RbBiCl₁₄ in P1 by r²SCAN+rVV10 shifted to the HSE06 gap -> refractive index n at 51° from [010] (λ = 589 nm) 1.78, 589 nm refractive index for polarization 28° off the c-axis 2.06, 589 nm refractive index along an indicatrix axis inclined at 16° to a 2.17
La2Ni2In in P4/mbm by r²SCAN -> ε_1 at 633 nm -2.8, ε_2 at 633 nm 19
Ba₂AuGa₇ in P4mm by r²SCAN -> compression modulus 58 GPa
TlCdZrF₇ in Cmcm by r²SCAN -> formation enthalpy -3.19 eV per atom
BaCr₂(SeO₃)₄ in P-1 by r²SCAN+U shifted to the HSE06 gap -> RI (long-wavelength limit) 1.90, high-frequency dielectric constant 3.61, n(589 nm) 1.94, long-wavelength Δn 0.122, birefringence at a wavelength of 589 nm 0.130, Abbe no. 35
TaSe4 in P4/mcc by r²SCAN -> unscreened Drude plasma frequency ħω_p 2.87 eV, minimum Drude plasma frequency over polarization directions 2.25 eV, first (lowest) plasmon energy 1.25 eV, width of the transparent window on the high-energy side of the plasmon 0.00 eV, solar absorptivity of the opaque material 60 %, visible light transmittance of a 10 nm film 36 %
KNbOBr₂Cl₂ in C2 by r²SCAN+rVV10 -> electric field gradient V_zz at K 0.47 ×10²¹ V/m², potassium electric field gradient (EFG) asymmetry parameter 0.12, K quadrupolar coupling magnitude 0.680 MHz, highest nuclear quadrupole resonance frequency of potassium 0.341 MHz, electric field gradient V_zz at Nb -13.4 ×10²¹ V/m², niobium electric field gradient (EFG) asymmetry parameter 0.39
YBiCu₂O₂S₂ in P4mm by r²SCAN -> electric field gradient V_zz at Cu -0.91 ×10²¹ V/m², copper electric field gradient (EFG) asymmetry parameter 0.97, Cu quadrupolar coupling magnitude 4.82 MHz, highest nuclear quadrupole resonance frequency of copper 2.76 MHz, electric field gradient V_zz at O -4.37 ×10²¹ V/m², oxygen electric field gradient (EFG) asymmetry parameter 0.54
C-type gallium metaphosphate by r²SCAN -> Bader volume averaged over Ga sites 6.6 Å3, Bader volume averaged over P sites 2.8 Å3, Bader volume averaged over O sites 15.3 Å3
DyAl3 in P63/mmc by r²SCAN -> partial DOS of Dy 5d states at E_F per eV and Dy atom 0.32, partial DOS of Al 3p states at E_F per eV and Al atom 0.15
Ba₂AgZn₃Sb₄ in P-4m2 by r²SCAN+rVV10 -> nearest-neighbour Zn–Sb distance 2.65 Å, nearest-neighbour Ag–Sb distance 2.85 Å, nearest-neighbour Ba–Ag distance 3.58 Å
K₂CeCdS₄ in P2/m by HSE06 -> calculated direct gap E_g^dir 2.13 eV, calculated E_gap with SO coupling 1.77 eV, calculated minimum vertical band gap in the presence of SOC 2.01 eV
Cs₂UCl₄F₂ in P-1 by r²SCAN+U -> number of 3p electrons per chlorine atom in filled states 5.5, mean energy of the filled chlorine 3p states measured from the valence band edge -2.53 eV, number of 2p electrons per fluorine atom in filled states 5.4, mean energy of the filled fluorine 2p states measured from the valence band edge -4.86 eV
InAlSn₂ in P4/mmm by r²SCAN -> stiffness matrix element C11 54.9 GPa, stiffness matrix element C12 45.4 GPa, stiffness matrix element C13 41.6 GPa, stiffness matrix element C33 53.8 GPa, stiffness matrix element C44 11.6 GPa, stiffness matrix element C66 3.1 GPa
SrMnAs2 in P4/nmm by r²SCAN -> number of 3d electrons per manganese atom in filled states 5.6, barycentre of the filled part of the Mn 3d band referenced to the Fermi energy -3.50 eV, number of 4s electrons per arsenic atom in filled states 1.8, barycentre of the filled part of the As 4s band referenced to the Fermi energy -10.77 eV, number of 4p electrons per arsenic atom in filled states 4.1, barycentre of the filled part of the As 4p band referenced to the Fermi energy -2.75 eV
La2ScPt4Al3 in P-4m2 by r²SCAN (remark: metallic, and in good metals electrons carry most of the heat) -> B/G ratio 5.21, longitudinal wave speed c_L 3.85 km/s, S-wave velocity V_S 1.50 km/s, mean sound speed 1.70 km/s, Debye characteristic temperature 186 K, κ_min 0.51 W/(m K)
Ca₂Ni₂Zn₃ in C2/m by r²SCAN -> formation enthalpy -0.28 eV per atom
KLiB₂Br₈ in R-3 by r²SCAN+rVV10 -> m_e* in the ab plane 0.90 mₑ, electron effective mass along [001] 20 mₑ
LaYTe₃ in Cmcm by r²SCAN+rVV10 -> electron effective mass m_e* along the a direction 0.37 mₑ, electron effective mass along [001] 0.69 mₑ, effective electron mass in the b direction 0.86 mₑ
Sc₃Ni₂Ge₃ in Cmcm by r²SCAN -> atomic volume 16.4 Å^3/atom
Ti₂PtAgAl₂ in P-6m2 by r²SCAN -> unscreened Drude plasma frequency ħω_p 3.68 eV, minimum Drude plasma frequency over polarization directions 3.07 eV, first (lowest) plasmon energy 15.84 eV, plasmonic quality factor −ε_1/ε_2 at 633 nm 0.03, solar absorptivity of the opaque material 46 %, visible light transmittance of a 10 nm film 28 %
RbSnI₂Br in P2₁/m by r²SCAN+rVV10 -> energy offset between the first and second valence bands 0.10 eV
CaNi₃AlB in P6/mmm by r²SCAN -> shear modulus 65.9 GPa, modulus of elasticity 170 GPa, transverse contraction ratio 0.29, density ρ 5.43 g/cm3, hydrostatic bulk modulus 135 GPa, universal anisotropy factor A_U 0.47
Ir₅B₄ in P6₃/mmc by r²SCAN -> imaginary part of the interband dielectric function at 0.5 eV 59, imaginary part of the interband dielectric function at 0.75 eV 65, imaginary part of the interband dielectric function at 1 eV 33, imaginary part of the interband dielectric function at 1.25 eV 25, imaginary part of the interband dielectric function at 1.5 eV 24, imaginary part of the interband dielectric function at 2 eV 15